DFT results

When Sn3V12Sb [Pmmm] is calculated with r2SCAN meta-GGA, the magnetic moment per atom is 0.00 μ_B/atom.